First-principles data

m-hafnium oxide, C–C defect pair (C$_\text{O}$–C$_\text{O}$), charge +1, spin 1/2, on the O site with 3 Hf at a mean 2.08 Å and the O site with 3 Hf at a mean 2.08 Å, about C1 symmetry, nucleus: C with 1 C at 1.30 Å and 3 Hf at 2.29 to 2.62 Å, part of the defect and with the most spin; PBEsol on HSE06 geometries; ¹³C isotropic hyperfine parameter a$_{iso}$ 3.02 MHz; axial component b of the carbon-13 hyperfine tensor (A∥ = a + 2b) 19.0 MHz; Voronoi atomic spin population ρ 0.243 electrons
4H-SiC [P63mc], As on Si's site next to interstitial C, 4H polytype, charge 0, spin 1/2, on the hexagonal site of Si, about Cs symmetry, nucleus: C with 3 Si at 1.87 to 1.90 Å and 1 As at 1.90 Å, 3.0 Å from the atom with the most spin, mean of 2 alike; r2SCAN on HSE06 geometries (remark: in a test radical the isotropic part was over 25% off the all-electron value); ¹³C isotropic hyperfine parameter a$_{iso}$ 27.8 MHz; axial component b of the carbon-13 hyperfine tensor (A∥ = a + 2b) 3.13 MHz
diamond (carbon), substitutional Ti dopant, charge -1, spin 1/2, about D2d symmetry, nucleus: C with 4 C at 1.53 to 1.55 Å, 4.37 Å from the atom with the most spin, mean of 8 alike; DD-PBE0 on HSE06 geometries; ¹³C isotropic hyperfine parameter a$_{iso}$ 3.40 MHz; axial component b of the carbon-13 hyperfine tensor (A∥ = a + 2b) 0.23 MHz; Voronoi atomic spin population ρ 0.001 electrons
beta-Si3N4 [P63/m], C on Si's site next to interstitial O, charge -1, spin 1/2, about C1 symmetry, nucleus: C with 1 O at 1.22 Å and 2 N at 1.42 to 1.43 Å, part of the defect, 3.2 Å from the atom with the most spin; PBEsol on HSE06 geometries (remark: this charge is never the stable one); ¹³C isotropic hyperfine parameter a$_{iso}$ -0.22 MHz; axial component b of the carbon-13 hyperfine tensor (A∥ = a + 2b) 0.35 MHz; Voronoi atomic spin population ρ 0.000 electrons